Computed values

Formula	Symmetry	Method	Density [g/cm3]	Energy above the lowest-energy combination of other phases [meV/atom]	Cohesion energy [eV per atom]
LuNiAs	F-43m	r²SCAN+rVV10	9.81	111	5.22